{"compound": "tetragonal AlInN2", "space_group": "P-4m2", "system": "[100] axis strained by +3%, remaining dimensions unchanged", "method": "PET-OMat-S (machine-learned potential)", "energy relative to the unstrained structure [meV atom⁻¹]": 10.16, "applied uniaxial stress (σ > 0 for tension) [GPa]": 8.096}